DFT results

RuCoSi4 (R-3m), at 10 GPa
functional: PBEsol
cell length a: 3.679 Å
lattice constant c: 19.92 Å
crystallographic density Dx: 5.810 g cm⁻³
average nearest-neighbour interatomic distance: 2.266 Å
shortest Si–neighbor distance in the first coordination shell: 2.216 Å
longest center-to-vertex distance in the Si coordination polyhedron: 2.682 Å

ordered CaZr0.5Ti0.5O3 (Fm-3m)
functional: HSE06
calculated energy band gap: 4.06 eV

Cu2Cd3P10 (R3m), +1% uniaxial strain along [1-100]
functional: rSCAN
remark: doubtful
directionally averaged hole effective mass (harmonic mean): 0.329 mₑ

GeSiO4 (F-43m)
functional: HSEsol
calculated minimum direct band gap: 6.243 eV